Computed values

Within optB88-vdW//rev-vdW-DF2, the surface step CH₂N(CH₂)CH₂* → CH₂NCH₂* + CH₂* on aluminum/copper-terminated η2-CuAl(001), cell axes b < c < a (remark: the same calculation in rev-vdW-DF2 missed its lab check; a much lower path may exist) is found to have an activation barrier from the adsorbed reactant of 1.58 eV.

Within rev-vdW-DF2, the loss of one H atom from adsorbed CH₃CH₂OH to the Ir(111) surface, leaving CH₃CHOH* and H*, at a PF₃ precoverage of 2.9 per nm² (surface cell area 1.03 nm²) (remark: this method missed its lab check on clean surfaces' barriers) is found to have an activation barrier from the adsorbed reactant of 0.68 eV, a reverse activation barrier from the separately adsorbed products of 0.92 eV and an energy of the transition state less that on the clean surface, both relative to the gas of -0.04 eV.

Within r2SCAN+rVV10//rev-vdW-DF2, the reaction RhCp(CO)2* → Rh(cyclo[CCHCHCHCH])(CO)2* + H* on Rh(100) (remark: the same calculation in rev-vdW-DF2 missed its lab check; an adsorbate's ring lies on the surface, and has nearly left its metal) is found to have an activation barrier from the adsorbed reactant of 0.47 eV.

Within rev-vdW-DF2, HCOOH* dissociation to CHOH* + O* on I/Mo(110) with 5.3 I atoms/nm² (surface cell area 1.12 nm²) (remark: this method missed its lab check on clean surfaces' barriers) is found to have an activation barrier from the adsorbed reactant of 0.15 eV, a reverse activation barrier from the separately adsorbed products of 1.16 eV and an energy of the transition state less that on the clean surface, both relative to the gas of 0.63 eV.

Within optB88-vdW//rev-vdW-DF2, the reaction Ru(CH2CHCH2)2(cod)* → Ru(cyclo[CCH2CH2CHCHCH2CH2CH])(CH2CHCH2)2* + H* on Ru(0001) precovered with 7.5 NH per nm² (1.59 nm² cell, cod: 1,5-cyclooctadiene) (remark: the same calculation in rev-vdW-DF2 missed its lab check on clean surfaces' barriers; the layer has a lower arrangement that the search missed) is found to have an activation barrier from the adsorbed reactant of 1.47 eV and an energy of the transition state relative to the gas-phase reactant of 0.41 eV.

the reaction Al(acac)Cl* → Al(acac)* + Cl* on Al/Ru-terminated RuAl(110) (acac: acetylacetonate) was studied in optB88-vdW//rev-vdW-DF2 (remark: the same calculation in rev-vdW-DF2 missed its lab check; the top lies below the separated reactants or products), where its activation barrier from the adsorbed reactant equals 0.40 eV.

Within r2SCAN+rVV10//rev-vdW-DF2, *CH₂CHCHC → *CHCHCHC + *H on Ni₂Al₃(101̄1) (Al-terminated) (remark: the same calculation in rev-vdW-DF2 missed its lab check) is found to have an activation barrier from the adsorbed reactant of 0.95 eV.

the HfCl* → Hf* + Cl* step on the (100) surface of HfN with mixed Hf/N termination was studied in optB88-vdW//rev-vdW-DF2 (remark: the same calculation in rev-vdW-DF2 missed its lab check), where its activation barrier from the adsorbed reactant equals 0.73 eV.

CH₂OH(ads) → CH₂(ads) + OH(ads) on ZrSi₂(021) (Si termination, axis order c < a < b) was studied in RPBE//rev-vdW-DF2, where its activation barrier from the adsorbed reactant equals 1.05 eV.

CH₃CCHC(CH₃)O* → CH₃CCHCCH₃* + O* on Co/Si-terminated CoSi₂(110) was studied in rev-vdW-DF2 (remark: this method missed its lab check), where its activation barrier from the adsorbed reactant equals 0.62 eV.

the reaction Cu(P(CH3)3)(Cp)* → Cu(Cp)* + P(CH3)3* on Al-terminated θ-CuAl2(001) precovered with 6.0 C2H5 per nm² (surface cell area 1.83 nm²) was studied in rev-vdW-DF2 (remark: this method missed its lab check on clean surfaces' barriers; the surface itself rearranges; it may split as it lands; the layer rearranges into a higher form than its reference, and a lower one may exist; the search may have missed a lower arrangement of the layer; getting through the layer probably has a higher barrier), where its activation barrier from the adsorbed reactant equals 1.84 eV.

CH₃N(ads) → CH₃(ads) + N(ads) on NiSi(010) (Ni/Si termination, b < a < c) was studied in rev-vdW-DF2 (remark: this method missed its lab check), where its activation barrier from the adsorbed reactant equals 1.70 eV.

Within rev-vdW-DF2, the reaction SiH3CH3* → CH3* + SiH3* on Ru/Si-terminated CsCl-type RuSi(110) precovered with 6.2 CO per nm² (0.97 nm² cell) (remark: this method missed its lab check on clean surfaces' barriers; it may split as it lands; the surface itself rearranges) is found to have an activation barrier from the adsorbed reactant of 1.54 eV.

Within r2SCAN+rVV10//rev-vdW-DF2, the reaction Al(N(CH3)2)2(acac)* → Al(N(CH3)2)(acac)* + N(CH3)2* on Al-terminated NiAl(100) (acac: acetylacetonate) (remark: the same calculation in rev-vdW-DF2 missed its lab check) is found to have an activation barrier from the adsorbed reactant of 0.65 eV and an energy of the transition state relative to the gas-phase reactant of -3.82 eV.